Compound & Functional & Energy change upon incorporation by exchange with a surface atom [eV] \\
\hline
isolated Sb adatom on Mo(100) & PBEsol & 1.102 \\